Simulation summary

crystal & symmetry & method & result \\
\hline
Fr2AgScCl6 & Fm-3m & r2SCAN with spin–orbit coupling & spin splitting ΔE$_{VB}$ 0.00 meV; linear-in-k valence-band spin-splitting parameter 0.00 eV Å; conduction band spin-splitting energy 0.00 meV; linear spin-splitting coefficient of the conduction band 0.00 eV Å \\
Zn2PN3 & Cmc21 & r2SCAN with spin–orbit coupling & spin splitting ΔE$_{VB}$ 6 meV; conduction band spin-splitting energy 0.00 meV \\
Ti$_{4}$OTe$_{9}$I$_{4}$ & C2/c & r2SCAN with spin–orbit coupling & spin splitting ΔE$_{VB}$ 0.00 meV; linear-in-k valence-band spin-splitting parameter 0.00 eV Å; conduction band spin-splitting energy 0.00 meV; linear spin-splitting coefficient of the conduction band 0.00 eV Å \\
Sr$_{2}$CaBr$_{6}$ & P4$_{2}$/mnm & r2SCAN with spin–orbit coupling & spin splitting ΔE$_{VB}$ 0.00 meV; linear-in-k valence-band spin-splitting parameter 0.00 eV Å; conduction band spin-splitting energy 0.00 meV; linear spin-splitting coefficient of the conduction band 0.00 eV Å \\
Cu2CdSiSeS3 & Cm & r2SCAN with spin–orbit coupling & spin splitting ΔE$_{VB}$ 1 meV; linear-in-k valence-band spin-splitting parameter 0.09 eV Å; conduction band spin-splitting energy 1 meV; linear spin-splitting coefficient of the conduction band 0.12 eV Å \\
Ba$_{3}$As$_{2}$O$_{6}$ & P-1 & r2SCAN with spin–orbit coupling & spin splitting ΔE$_{VB}$ 0.00 meV; linear-in-k valence-band spin-splitting parameter 0.00 eV Å; conduction band spin-splitting energy 0.00 meV; linear spin-splitting coefficient of the conduction band 0.00 eV Å \\
NaSb(PO$_{4}$)$_{2}$ & C2/m & r2SCAN with spin–orbit coupling & spin splitting ΔE$_{VB}$ 0.00 meV; linear-in-k valence-band spin-splitting parameter 0.00 eV Å; conduction band spin-splitting energy 0.00 meV; linear spin-splitting coefficient of the conduction band 0.00 eV Å \\
LiTiNiAl & F-43m & r2SCAN with spin–orbit coupling & spin splitting ΔE$_{VB}$ 13 meV; conduction band spin-splitting energy 0.00 meV \\
AgTiO(AsO$_{4}$) & C2/c & r2SCAN with spin–orbit coupling & spin splitting ΔE$_{VB}$ 0.00 meV; linear-in-k valence-band spin-splitting parameter 0.00 eV Å; conduction band spin-splitting energy 0.00 meV; linear spin-splitting coefficient of the conduction band 0.00 eV Å \\
PdIBr & P2$_{1}$/c & r2SCAN with spin–orbit coupling & spin splitting ΔE$_{VB}$ 0.00 meV; linear-in-k valence-band spin-splitting parameter 0.00 eV Å; conduction band spin-splitting energy 0.00 meV; linear spin-splitting coefficient of the conduction band 0.00 eV Å \\
Cs$_{3}$AlTe$_{3}$ & P2$_{1}$/c & r2SCAN with spin–orbit coupling & spin splitting ΔE$_{VB}$ 0.00 meV; linear-in-k valence-band spin-splitting parameter 0.00 eV Å; conduction band spin-splitting energy 0.00 meV; linear spin-splitting coefficient of the conduction band 0.00 eV Å \\
CaBePF & P4/nmm & r2SCAN with spin–orbit coupling & spin splitting ΔE$_{VB}$ 0.00 meV; linear-in-k valence-band spin-splitting parameter 0.00 eV Å; conduction band spin-splitting energy 0.00 meV; linear spin-splitting coefficient of the conduction band 0.00 eV Å \\
Sr$_{2}$ZnPN & P2$_{1}$/m & r2SCAN with spin–orbit coupling & spin splitting ΔE$_{VB}$ 0.00 meV; linear-in-k valence-band spin-splitting parameter 0.00 eV Å; conduction band spin-splitting energy 0.00 meV; linear spin-splitting coefficient of the conduction band 0.00 eV Å \\
HfRuI$_{6}$ & P-31m & r2SCAN with spin–orbit coupling & spin splitting ΔE$_{VB}$ 0.00 meV; linear-in-k valence-band spin-splitting parameter 0.00 eV Å; conduction band spin-splitting energy 0.00 meV; linear spin-splitting coefficient of the conduction band 0.00 eV Å \\
AuAlS$_{2}$ & Cc & r2SCAN with spin–orbit coupling & spin splitting ΔE$_{VB}$ 18 meV; linear-in-k valence-band spin-splitting parameter 0.36 eV Å; conduction band spin-splitting energy 38 meV; linear spin-splitting coefficient of the conduction band 0.87 eV Å \\
C$_{13}$H$_{12}$N$_{4}$O & P2$_{1}$ & r2SCAN with spin–orbit coupling & spin splitting ΔE$_{VB}$ 0.00 meV; conduction band spin-splitting energy 0.00 meV \\